DFT results

reaction Co(tmeda)Cl2(g) + 16/3 SiH2I2(g) → CoSi2(s) + tmeda(g) + 8/3 SiI4(g) + 2/3 SiHCl3(g) + 5 H2(g), tmeda: tetramethylethylenediamine
functional: ωB97M-V with measured sublimation enthalpies and rev-vdW-DF2's formation energy of the solid
remark: this method missed its lab check
ΔH(298 K) of reaction: -1.85 eV